According to r2SCAN+rVV10, the reaction C3H7Cl2OSi* + H2O → C3H8Cl2OSi + OH* at a full inhibitor layer of trichloro(propyl)silane (bound by Si(nPr)Cl3 + H* → SiC3H7Cl2* + HCl; 2.5 per nm²) on amorphous HfO2 with 6.7 OH per nm² (1.19 nm² cell) (remark: one patch of a glass that a learned potential made) has a d_O-Hf (new bond, product state) of 2.00 Å.